DFT results

Crystal; Case; Functional; Remark; QCC C_Q for In-115 [MHz]
amorphous multicomponent oxide with In, Ga and Zn cations in a mole ratio of 2:3:1; In atom (bonded to 6 O at 2.03 to 2.26 Å), defect-free, quenched sample 5; LAK on r²SCAN geometries; "such values missed their lab check, which had only other elements; a learned potential made the glass"; -219
amorphous In-Ga oxide (In:Ga = 3:1); "In atom (bonded to 7 O; 3.17 Å from the defect) at interstitial H (charge -1; as H on metal; nearest metals In at 1.9 Å, In at 2.0 Å, Ga at 2.7 Å, In at 3.2 Å and In at 3.2 Å)"; LAK on r²SCAN geometries; "such values missed their lab check, which had only other elements; a learned potential made the glass; usually not the lowest form at this charge; includes a lasting rearrangement of the glass"; 158
amorphous In-Zn oxide (In:Zn = 2:1); "In atom (bonded to 6 O; 3.66 Å from the defect) at an O vacancy (charge +2; the missing O was bonded to 2 In and 2 Zn; nearest metals Zn at 2.1 Å, In at 2.4 Å, Zn at 2.5 Å, In at 2.7 Å and In at 3.2 Å)"; HSE06 on r²SCAN geometries; "such values missed their lab check, which had only other elements; a learned potential made the glass"; -166
low-density a-InGaZnO4 model with ρ = 4.75 g·cm⁻³; "In atom (bonded to 5 O; 3.41 Å from the defect) at an O vacancy with one H 4.1 Å away (charge +1; as H on metal; the missing O was bonded to 2 Ga and 1 Zn; the metals nearest to the vacant site are Zn at 2.0 Å, Ga at 2.5 Å, Ga at 3.3 Å, In at 3.6 Å and In at 3.7 Å)"; LAK on r²SCAN geometries; "such values missed their lab check, which had only other elements; a learned potential made the glass; includes a lasting rearrangement of the glass"; 251
amorphous In2O3; "In atom (bonded to 6 O; 2.58 Å from the defect) at two interstitial H from a split H2 (charge 0; as one H on metal and a hydroxyl; the metals nearest to either H are In at 1.9 Å, In at 2.1 Å, In at 2.6 Å, In at 2.6 Å and In at 3.1 Å)"; LAK on r²SCAN geometries; "such values missed their lab check, which had only other elements; a learned potential made the glass; includes a lasting rearrangement of the glass"; -144
amorphous In-Ga-Zn oxide (In:Ga:Zn = 2:1:1); "In atom (bonded to 5 O; 3.77 Å from the defect) at an O vacancy holding one H (charge +1; as H on metal; the missing O was bonded to 1 In, 2 Ga and 1 Zn; nearest metals Ga at 1.8 Å, Zn at 1.8 Å, In at 2.2 Å, Ga at 2.9 Å and In at 3.7 Å)"; LAK on r²SCAN geometries; "such values missed their lab check, which had only other elements; a learned potential made the glass"; 222
amorphous multicomponent oxide with In, Ga and Zn cations in a mole ratio of 4:1:1; "In atom (bonded to 6 O; 3.90 Å from the defect) at an O vacancy (charge +2; the missing O was bonded to 2 In, 1 Ga and 1 Zn; nearest metals Zn at 2.2 Å, Ga at 2.3 Å, In at 2.5 Å, In at 2.5 Å and Ga at 3.2 Å)"; HSE06 on r²SCAN geometries; "such values missed their lab check, which had only other elements; a learned potential made the glass; includes a lasting rearrangement of the glass"; -198
amorphous In-Ga-Zn oxide (In:Ga:Zn = 3:2:1); "In atom (bonded to 5 O; 3.32 Å from the defect) at interstitial H (charge -1; as H on metal; nearest metals Zn at 1.7 Å, Zn at 1.8 Å, Ga at 3.1 Å, Zn at 3.1 Å and Ga at 3.2 Å)"; LAK on r²SCAN geometries; "such values missed their lab check, which had only other elements; a learned potential made the glass; usually not the lowest form at this charge"; 169